crystal; space group; theory; longitudinal elastic wave velocity of the polycrystalline aggregate [km/s]; polycrystalline transverse sound velocity [km/s]; elastic Debye temperature [K]
BeCdSn2P4; I-4; r2SCAN+rVV10, from the elastic constants; 5.35; 3.02; 352